Simulation summary

At the r²SCAN+rVV10//rev-vdW-DF2 level, the reaction Ru(cymene)* → Ru(cyclo[C(C(CH3)2)CHCHC(CH3)CHCH])* + H* on Ru(10-11) (cymene: p-cymene) (remark: this method puts whole depositions too far uphill) shows a reaction energy (each species adsorbed separately) of -0.90 eV.
At the rev-vdW-DF2 level, an ordered monolayer of the thiol C8H18S (R-SH → RS* + ½ H2, R = octyl) on bare TiN(100) (3.74 molecules per nm², 1 per cell) (remark: not checked against measurements) shows a reaction energy per molecule (from the uncoated surface and the gas, negative if favourable) of -1.72 eV, a reaction energy per area (from the uncoated surface and the gas, negative if favourable) of -6.4 eV/nm² and a work function of the uncoated surface of 3.20 eV.
At the PBE0-D3(BJ)//ωB97X-D3(BJ) level, gaseous SbCl2 (name: antimony dichloride) (remark: not checked against measurements) shows a vertical ionization energy of 8.41 eV, an adiabatic ionization energy of 8.33 eV and a vertical electron affinity of 1.58 eV.
At the r²SCAN+rVV10 level, single Nb atom on free-standing pristine h-BN monolayer (as adsorbed, periodic sheet model with 72 atoms) shows a highest filled level relative to the vacuum (on the atom's side) of -3.51 eV and a lowest empty level relative to the vacuum (on the atom's side) of -2.13 eV.
According to r²SCAN on HSE06 geometries, a Mg–N defect pair (Mg_Si–N_O) in alpha-quartz silicon(IV) oxide (charge +2, spin 1/2, about C1 symmetry, nucleus: Si with 4 O at 1.60 to 1.69 Å, 2.65 Å from the atom with the most spin) (remark: the isotropic part lacks core polarization) has an isotropic ²⁹Si hyperfine coupling a of -85.4 MHz and an axial ²⁹Si hyperfine coupling b (A∥ = a + 2b) of -6.20 MHz.
According to r2SCAN meta-GGA, an O atom (bonded to 3 Ga at 1.84 to 2.07 Å) in a-InGaO (In:Ga = 1:2) (quenched structure 1, no defects) (remark: such values missed their lab check; a learned potential made the glass) has a quadrupole coupling C_Q of ¹⁷O of -5.77 MHz and a field-gradient asymmetry η of 0.82.
At the r²SCAN-D4//ωB97X-D3(BJ) level, the gas-phase reaction of V(OH) with a free electron to produce V and the OH⁻ anion (remark: not checked against measurements; a ground state's spin is unsure) shows a thermochemical threshold energy at 0 K of 3.34 eV.
At the LAK on r²SCAN geometries level, an O atom (bonded to 1 In, 2 Ga and 1 Zn; 3.34 Å from the defect) at interstitial H (charge -1; as H on metal; nearest metals Ga at 1.7 Å, Ga at 1.7 Å, Ga at 2.8 Å, Ga at 3.1 Å and Zn at 3.3 Å) in amorphous indium gallium zinc oxide with an atomic ratio of In:Ga:Zn = 2:1:1 (remark: such values missed their lab check; a learned potential made the glass; usually not the lowest form at this charge) shows a quadrupole coupling C_Q of ¹⁷O of 2.68 MHz.
According to r²SCAN+rVV10//rev-vdW-DF2, the reaction CH3CH2CH* → CH3CH2C* + H* on Si-terminated ZrSi2(021) (axes c < a < b) (remark: the same calculation in rev-vdW-DF2 missed its lab check) has an activation barrier from the adsorbed reactant of 0.82 eV.
At the LAK on r²SCAN geometries level, an In atom (bonded to 5 O; 2.57 Å from the defect) at an O vacancy (charge +2; the missing O was bonded to 2 In and 1 Zn; nearest metals Zn at 2.0 Å, In at 2.5 Å, In at 2.6 Å, Zn at 2.8 Å and Zn at 3.0 Å) in amorphous InGaZnO4 (cooled at 270 K/ps) (remark: such values missed their lab check, which had only other elements; a learned potential made the glass; includes a lasting rearrangement of the glass) shows a quadrupole coupling C_Q of ¹¹⁵In of -349 MHz.
At the DFT-LDA level, polar Pca2₁ HfO2 containing Al on 18.8% of cation sites together with compensating O-site vacancies on 4.69% of O sites (σ = 0, Hf26Al6O61 SQS (one configuration), monodomain, direction 1 = longest axis, direction 3 = +P defined from the fluorite structure) (remark: not checked against measurements; the polar phase is strongly distorted; uncertain, as one strain is very soft) shows a piezoelectric constant d33 of -8.5 pm/V, a piezoelectric constant d31 of -1.2 pm/V, a piezoelectric constant d32 of 0.3 pm/V, a piezoelectric constant d15 of -5.4 pm/V and a piezoelectric constant d24 of 10.5 pm/V.
At the LAK ΔSCF on r²SCAN geometries level, an O atom (neighbours Ga at 1.85 Å (which has 4 O), Ga at 1.87 Å (3 O), Zn at 2.17 Å (6 O); 2.92 Å from the defect) at an O vacancy (charge 0; the missing O was bonded to 2 Ga and 1 Zn; nearest metals Ga at 1.5 Å, Ga at 1.7 Å, Zn at 2.2 Å, Ga at 3.2 Å and Ga at 3.3 Å) in a-GaZnO (Ga:Zn = 2:1) (remark: not checked against measurements; a learned potential made the glass) shows a core-level O 1s binding-energy shift (relative to its element's mean in the defect-free film) of -0.59 eV.
According to r²SCAN ΔSCF on r²SCAN+rVV10 geometries, an O atom (in C4H12HfO4; bonded to C and Hf; one of 2 alike) of reacted Hf(OMe)4 (turned into C4H12Cl2HfO4 (with Cl2 from the slab, on Si)) on Si(100)-(2×1), with one Cl on each dimer atom (coverage 0.85 per nm²) (remark: its lab check passed, but had no case like this; other products may be lower) has a core-level O 1s binding energy (from the vacuum level of the adsorbate-free surface, calibrated to one measured line) of 536.58 eV.
At the PBEsol on r²SCAN+rVV10 geometries level, a free-standing (111) film of 5 cation layers cut from polar orthorhombic (Pca21) ZrO2 (polar axis c, with 6 H2O taken up on each face per 46 Å² cell) (remark: the same calculation in r2SCAN+rVV10 missed its lab check; includes the effect of the field from its faces' net charge) shows an energy change from the bare film (per H2O taken up, negative if favorable) of -0.968 eV.
According to RPBE//rev-vdW-DF2, Al–N(CH3)2 bond cleavage in Al(N(CH3)2)2Cl* giving Al(N(CH3)2)Cl* + N(CH3)2* on the Al termination of Al3Ti(110) (remark: this method puts whole depositions too far uphill) has a reaction energy (each species adsorbed separately) of -0.12 eV.
According to LAK on r²SCAN geometries, an O atom (bonded to 3 Ga; 2.98 Å from the defect) at an O vacancy (charge 0; the missing O was bonded to 2 Ga and 1 Zn; nearest metals Ga at 1.5 Å, Ga at 1.6 Å, Zn at 2.1 Å, Zn at 3.4 Å and Ga at 3.5 Å) in amorphous indium gallium zinc oxide with an atomic ratio of In:Ga:Zn = 1:2:1 (remark: such values missed their lab check; a learned potential made the glass) has a quadrupole coupling C_Q of ¹⁷O of 4.17 MHz.
At the r²SCAN on r²SCAN+rVV10 geometries level, the reaction P-O + HCl → P-Cl + H-O of one molecule with one P-O bond in amorphous phosphosilicate with a 1:8 phosphorus-to-silicon atom ratio (represented by Si32P4O74) (at a representative 1.57 Å P–O bond, attacked P coordinated by 4 O, leaving O by 1 P and 1 Si, P–O–Si angle 122°) (remark: the same calculation in r2SCAN+rVV10 missed its lab check on reaction energies; the glass is a bond-switching model; other bonds change too) shows a reaction energy (from the free gas and the empty glass, negative if favourable) of 1.35 eV.
At the HSE06 hybrid DFT level, chlorine incorporated in place of oxygen in an amorphous oxide of In, Ga and Zn in the atomic ratio 2:1:2 (EF = EC, μ = ½E(Cl2) and ½E(O2), site with original d(O–Ga) = 1.80 Å, d(O–Zn) = 1.96 Å, d(O–In) = 2.10 Å) (remark: a learned potential made the glass; not checked against measurements; one site in one model) shows a formation energy (charge +1) of 2.02 eV and a formation energy (charge -1) of 5.91 eV.
According to HSE06-D3(BJ)//r²SCAN+rVV10, the reaction O-H* + MoO2Cl2 → O-MoO2Cl* + HCl at a full inhibitor layer of butanoic acid (bound by nPrCOOH + OH* → C4H7O2* + H2O; 4.5 per nm²) on a-Al2O3 (7.2 OH/nm²) (slab cell with a surface area of 1.11 nm²) (remark: not checked against measurements; from a constrained structure, not a true saddle; one patch of a glass that a learned potential made; the constraint may raise the top; the slab has a lower form; the true top may be higher) has a transition-state energy (relative to the separated reactants) of 1.86 eV and an activation barrier (from the adsorbed state) of 2.41 eV.
At the harmonic transition-state theory on r²SCAN+rVV10//rev-vdW-DF2 level, the decomposition of adsorbed Ti(CH3C(CH2)CH3)Cl3 to adsorbed TiCl3 and CH3C(CH2)CH3 on the aluminum-terminated (110) surface of γ-TiAl (remark: the same calculation in rev-vdW-DF2 missed its lab check on barriers; the energy of spin polarization is rev-vdW-DF2's; the slab's lower magnetic state isn't used) shows a log10 of the backward rate constant in s⁻¹ (300 °C, per site at unit coverages) of 7.6.
According to HSE06 ΔSCF on r²SCAN+rVV10 geometries, a surface N atom (bonded to 2 H, and to N of the adsorbate; accepting an H bond from N; 0.7 Å above the adsorbate-free surface's top heavy atom) beside reacted NH (turned into H3N2 (with NH2 from the slab, on Si)) on NH2- and NH-covered beta-phase Si3N4(0001) (6.0 and 6.0 per nm², respectively) (0.67 nm⁻² coverage) (remark: its lab check passed, but had no case like this; other products may be lower) has a core-level N 1s binding energy (from the vacuum level of the adsorbate-free surface, calibrated to one measured line) of 404.04 eV and a core-level N 1s binding-energy shift (relative to the substrate's own line) of 3.60 eV.
At the ωB97M-V/SMD//B3LYP-D4 with 12 explicit outer waters and a learned potential's vibrations level, the aqueous conversion of [WO2(C3H3O4)2(H2O)] (octahedral, singlet, ligand bound by 3 carboxyl O, protonated at carboxyl O ×2) to [WO2(C3H3O4)2] (octahedral, singlet, ligand bound by 4 carboxyl O, protonated at carboxyl O ×2) (balanced by liquid water; ligand, in any protonation state: malonate) (remark: not checked against measurements; unsure by about 10 kJ/mol; a species often fell apart among outer waters) shows a standard Gibbs energy change at 25 °C of 10.0 kJ/mol.
At the DFT (PBEsol) level, wurtzite AlN with Li on 4.17% of the cation sites and V on 4.17% of the cation sites (stress-free, one quasi-random Al44Li2V2N48 cell, single domain) (remark: not checked against measurements) shows a piezoelectric constant e33 of 1.72 C/m², a piezoelectric constant e31 of -0.62 C/m², a piezoelectric constant e15 of -0.29 C/m² and a piezoelectric constant e31,f of a clamped film of -1.21 C/m².
According to r²SCAN+rVV10, NaCl-type AlN with In substituting 25% of the cations (unstressed, disorder represented by a single Al36In12N48 quasirandom cell) (remark: this method missed its lab check) has an energy relative to the wurtzite phase of 518.2 meV per formula unit.
At the HSE06 on r²SCAN+rVV10 geometries level, monoclinic (P21/c) ZrO2 with La on 6.25% and Y on 6.25% of cation sites and compensating vacancies on 3.12% of O sites (unstressed, disorder represented by a single Zr28La2Y2O62 quasirandom cell) (remark: not checked against measurements; the polar phase is strongly distorted) shows an energy relative to the polar Pca21 phase of -26.7 meV per formula unit.
According to PW6B95-D3(BJ)//ωB97X-D3(BJ), the gas-phase reaction HfCp2Cl2 + SiH(NH2)3 → HfHCpCl2 + Si(NH2)3(cyclo[CHCHCHCHCH]) (second reactant: a molecular model of a hydride on nitride; surface modeled: silicon nitride) (remark: not checked against measurements; the saddle lies below the separated products) has an activation enthalpy at 298 K (from separated reactants, singlet path) of 162.6 kJ/mol.
At the dielectric-dependent range-separated hybrid r²SCAN level, a monolayer of GaTe in vacuum with two neighboring tellurium atoms missing from the same plane (remark: such values missed their lab check) shows a transition level above valence band (-1/-2) of 2.29 eV, a transition level below conduction band (-1/-2) of 0.54 eV and a transition level relative to the vacuum level (-1/-2) of -3.79 eV.
According to scalar-relativistic Hartree-Fock, an isolated pair of neutral P and Co atoms (lowest electronic state found, spin-unrestricted) (remark: unlike r2SCAN's) has a net number of unpaired spins (2 Å apart) of 2.
At the RPBE//r²SCAN+rVV10 level, the reaction Hf* + F* + HCOOH(g) → Hf(HCOO)* + HF(g) at a top Hf atom (originally bonded to 6 F) on (100)-oriented HfF4 surface (A = 1.52 nm² per surface cell) (remark: not checked against measurements) shows a reaction energy of the ligand's uptake of 0.35 eV.
According to HSE06 hybrid DFT, Pca2₁ HfO2 with an uncompensated oxygen-vacancy concentration of 3.12% of the O sublattice (relaxed lattice, Hf32O62 simulation cell) (remark: not checked against measurements) has a lattice constant a of 5.243 Å, a lattice constant b of 5.032 Å and a lattice constant c of 5.046 Å.
At the r2SCAN meta-GGA level, an O atom (bonded to 4 In at 2.12 to 2.38 Å) in amorphous indium gallium zinc oxide with an atomic ratio of In:Ga:Zn = 10:1:1 (quenched structure 1, no defects) (remark: such values missed their lab check; a learned potential made the glass) shows a quadrupole coupling C_Q of ¹⁷O of 3.55 MHz and a field-gradient asymmetry η of 0.09.
According to PBEsol (partly with r²SCAN force constants) + T-matrix and Boltzmann transport, substitutional Ba (Ba_C) in cubic diamond (carbon) (neutral, defect concentration 1 × 10²⁰ cm⁻³) (remark: the same calculation in r2SCAN missed its lab check; from a small supercell, whose images affect the defect strongly) has a reduction of the lattice thermal conductivity at 300 K of 84 % and an added thermal resistivity at 300 K of 2.3 m K/kW.